scalar-relativistic MP2 gives an isolated pair of neutral Mg and Zr atoms (lowest electronic state found, head-on collision, by centre-of-mass energy) (remark: not checked against measurements) a closest-approach distance at 3000 eV of 0.3253 Å.
LAK gives FeB-type hafnium monosilicide (remark: not checked against measurements) a spin-summed Fermi surface area of 9.54 Å⁻², a ⟨v_F⟩ of 5.87 ×10⁵ m/s and a Fermi-level DOS per atom of 0.178 states/(eV atom).
transition-state theory on r2SCAN+rVV10 predicts that tetrakis(tert-butoxo)hafnium adsorbed on beta-Si3N4 (0001) with 6.0 OH and 6.0 NH groups per nm² (1.50 nm² cell, gas at 10 Pa) (remark: not checked against measurements; the slab has a lower form) has a log10(equilibrium coverage) of the molecularly adsorbed species at 250 °C, as a fraction of sites and with reactions neglected of -7.8.
ωB97M-V//ωB97X-D3(BJ) predicts that the gas-phase dissociative ionization e⁻ + SiH(NHtBu)2 → Si(NHtBu)2⁺ + H + 2 e⁻ (remark: not checked against measurements) has a thermodynamic threshold energy at 0 K of 9.03 eV.